Calculated properties

compound, space group, system, method, energy of formation [eV/atom], lab value
LaNaCs2F6, "Fm-3m, No. 225", -, GGA-PBE, -3.28, -
ThLiON, "Pnma, No. 62", -, r2SCAN meta-GGA, -2.32, -
Mn2NiRbO6, "Cm, No. 8", -, r2SCAN meta-GGA, -1.84, -
Ni3Fe2Si, "R-3m, No. 166", -, r2SCAN meta-GGA, -0.21, -
vanadium oxyphosphate (VO(PO4)), "P4/nmm, No. 129", -, r2SCAN+U, -2.38, VO(PO4) (phase not stated): formation enthalpy = -1658.5 kJ/mol (298 K)
Mo2Sc2Fe2O13, "P312, No. 149", -, r2SCAN meta-GGA, -2.29, -
C5H2N2Cl6, "C2, No. 5", -, r2SCAN+D4, -0.14, -
ZnSrGe, "P6_3/mmc, No. 194", -, GGA-PBE, -0.54, -
YAuO6Se, "P-1, No. 2", -, r2SCAN+rVV10, -1.47, -
chlorine cyanide (CNCl), "R3m, No. 160", -, r2SCAN+D4, 0.32, -
Y2GeI2, "R-3m, No. 166", -, GGA-PBE, -1.26, -
UO2, Cmce, -, r2SCAN+U, -3.70, "UO2 (CaF2 type, Fm-3m): formation enthalpy = -3.745 eV/atom (298 K)"
Al4V2Y, "I4/mmm, No. 139", -, r2SCAN meta-GGA, -0.39, -
V2O2F, I4/mmm, -, r2SCAN+rVV10, -2.72, -
FeCo2Sb3O12, "I4_1md, No. 109", -, r2SCAN+U, -1.53, -
USbS, "P4/nmm, No. 129", -, GGA-PBEsol, -0.87, -
Ac2Mn3O9, "P-3m1, No. 164", -, r2SCAN meta-GGA, -2.60, -
CsC, "Pnma, No. 62", -, r2SCAN+rVV10, 0.16, -
ilmenite-type magnesium metagermanate, -, -, PBE0, -2.21, MgGeO3 (phase not stated): formation enthalpy = -1208.3 kJ/mol (298 K)
CsBCl4, F-43m, -, GGA-PBE, -1.41, CsBCl4 (phase not stated): formation enthalpy = -225 kcal/mol
Fe4ZnCaLi4O10, "Cm, No. 8", -, r2SCAN meta-GGA, -1.97, -
GaTeI, "Pnma, No. 62", -, r2SCAN+rVV10, -0.49, -
Ta2BAs, P63/mmc, -, r2SCAN+rVV10, -0.78, -
MnLi5O4, "C2/m, No. 12", -, GGA-PBE, -1.85, -
ThIrAs, P213, -, r2SCAN meta-GGA, -1.02, -
Li4Sc2MgB2, P-6m2, -, r2SCAN meta-GGA, -0.26, -
InAuLa, "P-62m, No. 189", -, GGA-PBE, -0.77, -
Mo3V2Li5O10, "P1, No. 1", -, r2SCAN+U+rVV10, -2.21, -
HS3Cl3F2, "P1, No. 1", without spin polarization, r2SCAN+D4, -0.64, -
KSi2O4Cl, "R-3m, No. 166", -, r2SCAN+rVV10, -2.79, -
W2HI2Br3, "Ama2, No. 40", -, r2SCAN+U+rVV10, -0.23, -
In4Ni2Ba13, "C2, No. 5", -, r2SCAN meta-GGA, -0.18, -